Simulation summary

Q: What does SCAN+rVV10 give for Ge2Bi3SbTe8 in Cm (remark: doubtful: it includes the strain energy of another functional's geometry)?
A: The formation energy referenced to the R3m phases of GeSb2Te4 and GeBi2Te4 is 0.856 meV per atom.

Q: What does PET-MAD-S 1.6 (machine-learned potential) give for GeBiSbTe4 in Cm (remark: doubtful: it includes the strain energy of another functional's geometry)?
A: The formation energy referenced to the R3m phases of GeSb2Te4 and GeBi2Te4 is -0.583 meV per atom.